First-principles data

crystal, system, theory, remark, number of Bader electrons that the electrode gains from the defect, "length of the Si atom's shortest bond, to O [Å]", Bader charge of the Si atom [e]
Si on Hf's site in a stack of amorphous HfO2 between TiN(001) electrodes with 5.2 more O per nm², "3.1 Å from the electrode's outer plane at interface 1, in the amorphous HfO2, at a site bonded to 1 N + 7 O, 8.6×10¹³ per cm²", r2SCAN, one site in one model; the defect moves or rebonds away from this site, -0.03, 1.66, 3.31